Calculated properties

With RPBE-D3//r2SCAN+rVV10, we obtain for SiH2Cl2 on GaN(10-10) with OH on all top Ga sites and H on all top N sites, one per site (coverage 1.01 per nm², reacted: split into SiOH3Cl (with OH from the surface, unbound) and Cl (on Ga), 1 Si-Cl bond opened) (remark: not checked against measurements; other products may be lower) a reactive adsorption energy from the gas (negative if exothermic) of -1.31 eV.